DFT results

When a loss peak (mostly the O-H stretch of weakly hydrogen-bonded OH bonded to Si; the higher in wavenumber of 2 such) in the infrared difference spectrum (after less before, reacting groups only, field normal to the surface, 20 cm-1 line width) of the step O-H* + HfBr4 → O-HfBr3* + HBr on low-cristobalite SiO2(101) (single-silanol coverage: 4.9 nm⁻²) (slab model with a cell area of 1.6 nm²) is calculated with r2SCAN+rVV10 (remark: not checked against measurements; the product may have lower forms), the equivalent single-line IR intensity of the bleach (peak-height basis, per cell) is 3.3 km/mol.

We ran r2SCAN+rVV10 on a loss peak (mostly the antisymmetric deformation of CH3 bonded to three Mo) in the infrared difference spectrum (after less before, reacting groups only, field normal to the surface, 20 cm-1 line width) of the step Me* → CH2* + H* (earlier: Me is adsorbed alone) on adsorbate-free Mo(110) (slab model with a cell area of 1.1 nm²) (remark: not checked against measurements; the product may have lower forms) and found that its equivalent single-line IR intensity of the bleach (peak-height basis, per cell) is 4.0 km/mol.